First-principles data

NbMn2Pt3 (P4/mmm) by r²SCAN → magnetic moment per atom 0.00 μ_B/atom
Rb3K3CrBr8 (C2/m) by r2SCAN+U+rVV10 → magnetic moment per atom 0.27 μ_B/atom
Rb3CaAs2O6 (P-3m1) by r²SCAN → magnetic moment per atom 0.08 μ_B/atom
LaFeN3 (C2/m) by r²SCAN → magnetic moment per atom 0.00 μ_B/atom
La5Pb4 (Pnma) by r²SCAN → magnetic moment per atom 0.08 μ_B/atom
Ra2OsO4 (I4/mmm) by r²SCAN → magnetic moment per atom 0.00 μ_B/atom
LaMnGe2 (P21/m) by r²SCAN → magnetic moment per atom 0.00 μ_B/atom
UPtSn (F-43m) by r²SCAN → magnetic moment per atom 0.00 μ_B/atom